Calculated properties

Th$_4$Os$_2$Br$_3$ [P$\bar{3}$m1]; vdW-DF-cx; magnetic moment per atom: 0.00 Bohr magnetons per atom
MgHg4Te5 [I-4m2]; HSEsol; magnetic moment per atom: 0.00 Bohr magnetons per atom
BaPd$_3$Sn$_2$ [P6mm]; r²SCAN; magnetic moment per atom: 0.00 Bohr magnetons per atom
TaTe$_4$I [P$\bar{1}$]; r2SCAN+rVV10; magnetic moment per atom: 0.00 Bohr magnetons per atom
Hf$_2$Cd [I4/mmm]; r²SCAN; magnetic moment per atom: 0.00 Bohr magnetons per atom
Ho$_3$CoO$_6$ [Cmc2$_1$]; r²SCAN (remark: 4f moments left out; the magnetic order is undecided); magnetic moment per atom: 0.40 Bohr magnetons per atom
Pd$_3$Ag$_6$Au$_2$ [P$\bar{1}$]; r²SCAN; magnetic moment per atom: 0.00 Bohr magnetons per atom
BaO9Si3Sn [P-6c2, #188]; r2SCANh; magnetic moment per atom: 0.00 Bohr magnetons per atom
ZnGaPS [Pmn2$_1$]; r²SCAN; magnetic moment per atom: 0.00 Bohr magnetons per atom
K3BAs2 [C2/c]; rev-vdW-DF2; magnetic moment per atom: 0.00 Bohr magnetons per atom
ordered InAs$_{0.25}$P$_{0.75}$ [Amm2]; r2SCAN+rVV10; magnetic moment per atom: 0.00 Bohr magnetons per atom
PaPt$_3$ [P6$_3$/mmc]; r²SCAN; magnetic moment per atom: 0.00 Bohr magnetons per atom